Simulation summary

According to DFT-r2SCAN, 8H-silicon carbide (+3% uniaxial deformation along [0001], cell otherwise fixed) has an E(ε) − E(0) of 15.87 meV per atom and a σ_uniaxial (tensile > 0) of 16.08 GPa.

According to DFT-r2SCAN, TaNb7Pt4 in I4mm has a DOS within ~0.4 eV of E_F of 0.779 states/eV per atom, a highest Gamma-point phonon wavenumber of the calculated cell of 235.2 cm-1 and an alloy formation enthalpy from the P4/nmm parent compounds Nb2Pt and Ta2Pt of 5.345 meV per atom.

At the LAK level, Pb4MgS5 in #166 shows a theoretical E_g of 0.99 eV.

At the DFT-r2SCAN level, TiNbNi2Zn2 in #164 (-1% [1-100] uniaxial strain) shows an a-axis lattice constant of 4.226 Å, a cell length c of 5.124 Å, a density ρ of 8.094 g/cm^3, a mean distance to the closest neighbouring atom of 2.477 Å, a shortest Ti nearest-neighbour distance of 2.562 Å and a first-shell Ti bond distance (max.) of 2.783 Å.

According to MS-PBEl, L12 TiPt3 in Pm-3m has a DOS within ~0.2 eV of E_F of 0.334 states/eV per atom and an avg. Fermi velocity v_F of 3.034 10⁵ m/s.

As measured, unstrained InP (F-43m) has a band gap of 1.35 eV (300 K). According to LDA (VWN), zinc blende indium(III) phosphide (+2.4% [110]/[001] shear strain) has a theoretical E_g of 0.27 eV.

According to rVV10, CaMgSbCl in #166 has a conduction-band effective mass of 0.35 m0.

According to DFT-PBEsol, BaMgIn2Ge in Imm2 has a formation energy per atom of -0.41 eV/atom.